Simulation summary

GaIn4P4As (I-4m2, No. 119) was studied in DD-RSH-CAM, where its theoretical widest DOS gap near the Fermi level EF equals 1.179 eV and its theoretical energy separation between the highest filled and lowest empty states equals 1.179 eV.